MoNi5Al4 (P4/mmm), +1.5% biaxial strain in the (001) plane | PBEsol | D(E) averaged from about 0.2 eV below to about 0.2 eV above E_F: 0.635 states/eV per atom | total energy per atom referenced to zero strain: 2.195 meV atom⁻¹ | avg. in-plane stress (+ = tension): 2.314 GPa